Simulation summary

ordered Sn0.5Ge2Si0.5N4 in C2/m, no. 12, neutral silicon-on-germanium antisite defect (6-fold site), relative to the pure elements, supercell of 28 atoms / SevenNet-0 (machine-learned potential) / formation energy -1.98 eV
Zr2Ga in I4/mcm, no. 140, neutral oxygen interstitial, supercell size: 24 atoms, chemical potential limit: Zr-rich / SevenNet-l3i5 (machine-learned potential) / formation energy -2.23 eV
W3Ge2Si4 in Fmm2, neutral W vacancy (next to 4 Ge and 6 Si), 27-atom cell, from the pure elements / PBE / formation energy 2.31 eV
Ti2Ru3RhAl2 in I-4m2, neutral Rh vacancy, 32-atom cell, from the pure elements / PET-OMat-S (machine-learned potential) / formation energy 2.83 eV
NaSbTe2 in R-3m, no. 166, neutral vacancy on the antimony sublattice, relative to the pure elements, supercell of 28 atoms / LAK (remark: doubtful: it includes the strain energy of another functional's geometry) / formation energy 1.53 eV
ordered SrZr0.5Ti0.5O3 in I4/m, no. 87, neutral vacancy on the strontium sublattice, relative to the pure elements, supercell of 40 atoms / PBEsol (remark: doubtful) / formation energy 8.83 eV
ordered SnS0.5Se1.5 in P-1, no. 2, neutral sulfur-on-selenium antisite defect (site 2 of 3), relative to the pure elements, supercell of 24 atoms / rev-vdW-DF2 (remark: doubtful: it includes the strain energy of another functional's geometry) / formation energy -0.28 eV
Cd2Zn3S5 in Cm, neutral S vacancy (site 5 of 5), 30-atom cell, from the pure elements / PBE / formation energy 3.41 eV
ordered Sc0.75Al0.25N in Pmmm, no. 47, neutral vacancy on the nitrogen sublattice (site 3 of 3), in-plane biaxial strain of +0.75%, (100) orientation (pseudocubic {110}), 32-atom simulation cell, elemental phases as reference / PBEsol / formation energy 3.99 eV
ScInGaN3 in P3m1, no. 156, neutral indium-on-gallium antisite defect, relative to the pure elements, supercell of 24 atoms / SevenNet-0 (machine-learned potential) / formation energy 0.81 eV
WMo2Si6 in C222, no. 21, neutral tungsten-on-molybdenum antisite defect, relative to the pure elements, supercell of 36 atoms / LDA (remark: doubtful: it includes the strain energy of another functional's geometry) / formation energy 0.57 eV
2H-barium cobaltite, neutral vacancy on the cobalt sublattice, relative to the pure elements, supercell of 30 atoms / PBEsol / formation energy 5.13 eV
4H-ZnS in P63mc, neutral S vacancy (site 2 of 2), under -1.5% of biaxial strain in the (0001) plane, 32-atom cell, Zn-rich / PBEsol (remark: doubtful) / formation energy 1.98 eV
NaSrIn3P4 in P-43m, no. 215, neutral phosphorus-on-indium antisite defect, relative to the pure elements, supercell of 36 atoms / PBEsol+D3 (remark: doubtful: it includes the strain energy of another functional's geometry) / formation energy 2.07 eV
zinc-blende SiGe in F-43m, neutral Si vacancy, 54-atom cell, Si-rich / MACE-MPA-0 (machine-learned potential) / formation energy 2.04 eV
Ni6In2BiSb in P2, no. 3, neutral vacancy on the indium sublattice (site 2 of 2), relative to the pure elements, supercell of 30 atoms / r2SCAN (remark: doubtful: it includes the strain energy of another functional's geometry) / formation energy 2.62 eV
ordered Ge0.7Si0.3 in Cm, no. 8, neutral vacancy on the germanium sublattice (site 1 of 4), supercell size: 30 atoms, chemical potential limit: Ge-rich / PBEsol (remark: doubtful) / formation energy 2.47 eV
ordered In0.5Ga0.25Al0.25Sb in P-4m2, no. 115, neutral antimony-on-gallium antisite defect, relative to the pure elements, supercell of 32 atoms / r2SCAN (remark: doubtful: it includes the strain energy of another functional's geometry) / formation energy 1.17 eV
Au2P3 in C2/m, no. 12, neutral nitrogen interstitial, supercell size: 30 atoms, chemical potential limit: Au-rich / PBE (remark: doubtful: it includes the strain energy of another functional's geometry) / formation energy 1.97 eV
A15 Nb3Ga in Pm-3n, neutral Ga-on-Nb antisite, 32-atom cell, Nb-rich / PBE / formation energy 0.42 eV
ordered W0.5Mo1.5N in Pmm2, no. 25, neutral carbon interstitial, relative to the pure elements, supercell of 24 atoms / PBE (remark: doubtful: it includes the strain energy of another functional's geometry) / formation energy 1.12 eV
PbSiC2 in R3m, no. 160, neutral silicon-on-lead antisite defect, -1% biaxial epitaxial strain on (0001) (ordered-phase indexing), 28-atom simulation cell, elemental phases as reference / PBE+D3(BJ) (remark: doubtful: it includes the strain energy of another functional's geometry) / formation energy -4.33 eV
CuAu-ordered Ga0.5Al0.5N in P-4m2, no. 115, neutral vacancy on the nitrogen sublattice, relative to the pure elements, supercell of 32 atoms / PBE / formation energy 4.52 eV
ordered Ga0.5Al1.5BAs3 in Cm, no. 8, neutral vacancy on the boron sublattice (site 2 of 2), relative to the pure elements, supercell of 36 atoms / PBE+D4 (remark: doubtful: it includes the strain energy of another functional's geometry) / formation energy 1.33 eV
NbWSe4 in Pmmn, no. 59, neutral lithium interstitial, relative to the pure elements, supercell of 24 atoms / PBE+D3(BJ) / formation energy -1.75 eV
β-silicon nitride, neutral vacancy on the nitrogen sublattice (site 1 of 2), supercell size: 42 atoms, chemical potential limit: Si-rich / PBEsol / formation energy 3.62 eV
fcc iridium in Fm-3m, no. 225, neutral hydrogen interstitial, relative to the pure elements, supercell of 36 atoms / r2SCAN / formation energy 1.06 eV
PdAs2 in Pa-3, neutral O interstitial, 24-atom cell, Pd-rich / r2SCAN (remark: doubtful: it includes the strain energy of another functional's geometry) / formation energy 0.57 eV
TiTaWN3 in P3m1, no. 156, neutral tungsten-on-titanium antisite defect, relative to the pure elements, supercell of 24 atoms / PET-OMat-S (machine-learned potential) / formation energy 2.57 eV
ordered W0.25Mo0.75S2 in Pmm2, no. 25, neutral tungsten-on-molybdenum antisite defect (site 1 of 3), relative to the pure elements, supercell of 24 atoms / r²SCAN+D3(BJ) / formation energy 0.20 eV
ordered Ga0.4Al0.6Sb in Imm2, no. 44, neutral aluminum-on-antimony antisite defect (next to 4 Al), relative to the pure elements, supercell of 30 atoms / r2SCAN (remark: doubtful) / formation energy 2.66 eV
Ag6InSn in Pmm2, no. 25, neutral vacancy on the tin sublattice, relative to the pure elements, supercell of 32 atoms / RPBE (remark: doubtful: it includes the strain energy of another functional's geometry) / formation energy -0.83 eV